Simulation summary

1. interstitial N at the coincidence interface of Si-terminated NiSi2(111) with Ti-terminated TiN(111), 1 solute per 0.88 nm², 7:12 surface unit cell match, twist angle 10.9°, TiN strain -2.8% and -2.8%: DFT-PBEsol (remark: not checked against measurements; an idealized interface, with no sites tried inside the TiN) segregation energy at the most stable site, relative to an interstitial site in bulk NiSi₂ (negative = favourable) -2.21 eV